Calculated properties

With r2SCAN, we obtain for a B–Te defect pair (B$_{\mathrm{Si}}$–Te$_{\mathrm{Si}}$) in c-Si (net spin 0 μB at charge +1 and 1 μB at charge 0) (remark: depends on the cell's size; such energies were too low in their lab check) a vertical transition energy for radiative electron capture, initial charge state +1 of 0.06 eV, an optical ionization energy (vertical) for electron detrapping from charge 0 of 0.10 eV, an E$_{em}$^vert (h⁺ capture, initial q = 0) of 0.67 eV and an E$_{opt}$ (vertical), hole photoionization to the valence band from charge +1 of 0.71 eV.
Calculations on SiC (F-43m) (under a constant hydrostatic pressure of 4 GPa, in tension along [100], other stresses relaxed, stress and strain counted from the hydrostatic state) with r2SCAN (remark: not checked against measurements) yield an ideal tensile strength σ$_{ideal}$ at the first Cauchy stress maximum of 105.1 GPa and an engineering tensile strain at peak stress of 35 %.
Calculations on CH$_{3}$_ad on the RhAl(110) facet terminated by both Al and Rh in the presence of 15.8 preadsorbed aluminum atoms per nm² (1.01 nm² cell) with RPBE//rev-vdW-DF2 (remark: the same calculation in rev-vdW-DF2 missed its lab check on clean surfaces; the surface itself rearranges) yield an E$_{ads}$ (negative if bound) of -2.09 eV and an adsorption energy penalty vs. the clean surface (positive = weaker binding) of -0.73 eV.
Calculations on the aqueous cleavage of the Si-O bond of Si(CH$_{2}$Cl)(CH$_{3}$)$_{2}$-OSiH$_{3}$ (a cluster model of a silylated oxide or low-k film) by water (helped by H$_{3}$PO$_{4}$) (3 further explicit waters, etchant at 1 mol/L, direct path with no adduct) with r2SCAN-D4/SMD//B3LYP-D4 (remark: this method missed its lab check; the change with temperature is unreliable) yield a log10 of the Eyring rate constant per bond (s⁻¹) at 80 °C and 1 M etchant of -3.9 and a log10 of the Eyring rate constant per bond (s⁻¹) at 160 °C and 1 M etchant of -2.6.
With PBEsol, we obtain for the band of the bend of OH bonded to two Hf (the lower in wavenumber of 2 such; one mode per cell) at the reacting site before the step OH* + MeSO3H → O3SMe* + H2O on hydroxyl-terminated monoclinic HfO$_{2}$($\bar{1}$11) with 2.3 terminal and 2.3 bridged OH per nm² (1.3 nm² cell) (remark: not checked against measurements; rough, from few k-points) an in-plane infrared intensity I$_{x}$ + I$_{y}$ per cell of 150 km/mol.
With optB88-vdW//rev-vdW-DF2, we obtain for the formation of HN(CH$_{3}$)$_{2}$* and Hf* from Hf(N(CH$_{3}$)$_{2}$)* and H* on the Hf/N-terminated (100) surface of HfN (remark: the same calculation in rev-vdW-DF2 missed its lab check; the saddle is only one stage's, and another may be higher; DFT didn't follow the whole path) an E$_{act}$ vs. separately adsorbed reactants of 1.99 eV.
With transition-state theory with Eckart tunneling on r2SCAN-D4//ωB97X-D3(BJ), we obtain for the gas-phase insertion SiF4 + SiHCl → SiHClFSiF3 (remark: the same calculation in ωB97M-V missed its lab check on rates; may be far slower at low pressure) a log₁₀ of the rate coefficient in cm³ molecule⁻¹ s⁻¹ at 100 °C in the high-pressure limit of -16.3, a log₁₀ of the rate coefficient in cm³ molecule⁻¹ s⁻¹ at 200 °C in the high-pressure limit of -15.7, a log₁₀ of the rate coefficient in cm³ molecule⁻¹ s⁻¹ at 300 °C in the high-pressure limit of -15.3 and a log₁₀ of the rate coefficient in cm³ molecule⁻¹ s⁻¹ at 400 °C in the high-pressure limit of -15.0.
Calculations on HCl-induced Ti–O bond scission in Ti(OSiH$_{3}$)$_{2}$(OH)-OSiH$_{3}$ (a cluster representing titanium silicate) in water (3 further explicit waters, etchant at 1 mol/L, its parts already together, a path on which the metal first binds the new group) with B3LYP-D4/C-PCM (remark: this method missed its lab check; the metal has fewer neighbors than in many solids, so may react far more easily than its film; the metal may hold too few waters; ωB97M-V's barriers on metals are below measured ones; forms with a further bridge, which can be much lower, were left out) yield a G(top) − G(bottom) at 25 °C for the two points that set the ωB97M-V barrier of 44.6 kJ/mol.
With r2SCAN+rVV10 on rev-vdW-DF2 geometries, we obtain for an ordered monolayer of the phosphonic acid C10H6F17O3P (R-PO(OH)2 → RPO3H* + H*, R = 1H,1H,2H,2H-perfluorodecyl, H* on a surface anion) on pristine (10$\bar{1}$0) face of AlN (3.24 molecules per nm², 1 per cell) (remark: not checked against measurements; protons moved, so the layer isn't quite the equation's product) a ΔE$_{rxn}$ per molecule (vs uncoated surface + gas, negative if favourable) of -7.82 eV.
Calculations on an In atom (bonded to 5 O at 2.06 to 2.27 Å) in amorphous InGaZnO_x (In/Ga/Zn molar ratio 3/2/1) (defect-free, quenched sample 3) with r2SCAN with semicore states (remark: such values missed their lab check, which had only other elements; a learned potential made the glass) yield an indium-115 quadrupolar coupling C_Q of -298 MHz.
Calculations on the reaction CH3CHCH* → CH2CHCH* + H* on Ni/Si-terminated NiSi(010) (axes b < a < c) with harmonic transition-state theory on r2SCAN+rVV10//rev-vdW-DF2 (remark: the same calculation in rev-vdW-DF2 missed its lab check on barriers) yield a log10 k$_{f}$(200 °C) in s⁻¹ of 4.2, a log10 k$_{f}$(300 °C) in s⁻¹ of 5.7, a log10 k$_{f}$(400 °C) in s⁻¹ of 6.7 and a log10(k$_{rev}$/s⁻¹) at 300 °C, per site at unit coverages of 3.2.
With HSE06-D3(BJ) on r2SCAN+rVV10 geometries, we obtain for a parallel bilayer of CdI2-type PbBr2 midway between AbC AbC and AbC BcA stacking (sites lettered from the bottom, anions in capitals) (remark: not checked against measurements; sensitive to the layer spacing, which this method didn't relax) an E − E(AbC AbC) of 27.01 meV per unit cell.
Calculations on HNMe2 adsorbed on fluorinated hexagonal La2O3(0001), with 15.0 F per nm² (coverage 0.83 per nm², intact) with r2SCAN+rVV10 (remark: one of several forms of this termination; the surface is metastable, as it has a lower form) yield an adsorbate net charge from Bader analysis of 0.09 e and a vacuum energy level shift on adsorption of -0.72 eV.
With optB88-vdW//rev-vdW-DF2, we obtain for Co(CO)$_{2}$_ad on the CoAl(110) facet terminated by both Al and Co and already bearing AlCl at a surface density of 5.5 nm⁻² (0.91 nm² cell) (remark: the same calculation in rev-vdW-DF2 missed its lab check on clean surfaces; the layer rearranges into a higher form than its reference, and a lower one may exist) a formation energy referenced to solid Co and gas-phase CH$_{4}$, H$_{2}$O and H$_{2}$ of 1.74 eV.
With a mean-field microkinetic model on RPBE//rev-vdW-DF2 (worse than guessing on published processes), we obtain for thermal ALD cycle Co(CO)$_{3}$(NO)/purge/O$_{2}$/purge/CH$_{3}$OH/purge for Co growth on Co(0001) (doses: 10 Pa for 2 s then 100 Pa for 10 s then 100 Pa for 10 s, with 5 s purges) (remark: this model missed its lab check; the model has no sink for the precursor's carbon, so any that stays limits growth; no growth of Co, with solid Co3O4 favoured; that may be false, as this functional puts deposition too far uphill) a net GPC (Co, 100 °C) of 0.00 atoms/nm².
Calculations on an ordered monolayer of the amine C18H39N (R-NH2 → RNH2*, R = octadecyl) on bare MgO(100) (3.79 molecules per nm², 1 per cell) with r2SCAN+rVV10 on rev-vdW-DF2 geometries (remark: this kind of calculation missed its lab check; such changes were mostly too negative) yield a work function shift relative to the uncoated surface, from the vacuum potential step in the absence of band bending of -1.30 eV.
Calculations on an O atom (bonded to 3 Ga; 3.81 Å from the defect) at an O vacancy (charge 0; the missing O was bonded to 2 Ga and 1 Zn; nearest metals Zn at 1.5 Å, Ga at 1.9 Å, Ga at 2.4 Å, Ga at 2.9 Å and Zn at 3.2 Å) in non-crystalline Ga-Zn oxide of metal composition Ga:Zn = 1:2 with HSE06 on r2SCAN geometries (remark: such values missed their lab check; a learned potential made the glass; includes a lasting rearrangement of the glass) yield a ¹⁷O QCC (C_Q) of 4.74 MHz.
Calculations on a N–H defect pair (N$_{\mathrm{P}}$–H$_{\mathrm{i}}$) in zinc blende GaP (charge +1, C3v symmetry, atom: the defect's H, with 1 N as neighbours) with r2SCAN yield a maximum eigenvalue of the atom's 3×3 on-site Hessian block (all other atoms frozen) of 38.5 eV/Å², a middle eigenvalue of the on-site force-constant matrix with all other atoms held fixed of 2.50 eV/Å², a self-force constant along the softest principal axis with the rest of the lattice frozen of 2.50 eV/Å² and a ΔZPE (H − D, harmonic approximation) of 86 meV.
With r2SCAN, we obtain for a Zn atom (bonded to 5 O; 3.56 Å from the defect) at interstitial H (charge +1; as a hydroxyl; nearest metals In at 2.4 Å, In at 2.4 Å, Ga at 2.4 Å, Zn at 2.6 Å and Zn at 3.2 Å) in amorphous In-Ga-Zn oxide (In:Ga:Zn = 3:1:2) (remark: such values missed their lab check; a learned potential made the glass; the sign means little, as η is near 1) an electric quadrupole interaction constant C_Q(⁶⁷Zn) of -12.3 MHz and an electric field gradient asymmetry parameter of 0.93.
Calculations on an O atom (bonded to 4 In at 2.14 to 2.29 Å) (the lower in coupling of 2 such) in amorphous In2O3 (defect-free, quenched sample 5) with LAK on r2SCAN geometries (remark: such values missed their lab check; a learned potential made the glass) yield a ¹⁷O QCC (C_Q) of -0.60 MHz.
With PBEsol ΔSCF on r2SCAN+rVV10 geometries, we obtain for a C atom (bonded to 3 H and Si; C-Si 1.84 Å; one of 2 alike) of intact adsorbed SiMe3(NMe2) on bare (10$\bar{1}$0)-oriented β-Si$_{3}$N$_{4}$ surface (coverage 0.76 per nm²) (remark: its lab check passed, but had no case like this; a bond of the surface opens) a binding energy E$_{b}$ of the carbon 1s level with respect to the vacuum level of the surface without adsorbates (calibrated to one measured line) of 289.96 eV.
With ωB97M-V//r2SCAN+rVV10, we obtain for the etch step (*O)Si(OH)3 + H2O(g) → *OH + Si(OH)4(g) (H2O breaking the last Si-O back bond, with a neighbouring group of the surface as the proton's relay; once the site has reacted with 1 H2O) on amorphous SiO2 with 4.1 OH per nm² (at a site where one Si atom starts bonded to O at 1.61, O at 1.62, O at 1.63, O at 1.64 Å, 1.45 nm² cell) (remark: not checked against measurements; one patch of a glass that a learned potential made; one site of one small amorphous model; the surface is metastable, as it has a lower form) a ΔE$_{ads}$ before reaction (negative if bound) of -0.70 eV.
Calculations on Ru on Ba's site in rhombohedral BaTiO3 (R3m) (in the growth that favours it most, with chemical potentials relative to the elements of 0 eV for Ru and -5.1 eV for Ba) with r2SCAN with HSE06 band edges (remark: the defect may not keep this charge in a larger cell; not checked against measurements) yield an E$_{form}$ at the VBM (q = -3) of 13.74 eV.
With ωB97M-V//ωB97X-D3(BJ), we obtain for the gas-phase oxidative addition Ru(CH2CHCH2)2 + SiH2Cl2 → Ru(CH2CHCH2)2(SiH2Cl)Cl a quantum tunnelling correction factor at 100 °C from the Eckart model for the highest transition state of 1, a quantum tunnelling correction factor at 200 °C from the Eckart model for the highest transition state of 1, a quantum tunnelling correction factor at 300 °C from the Eckart model for the highest transition state of 1 and a quantum tunnelling correction factor at 400 °C from the Eckart model for the highest transition state of 1.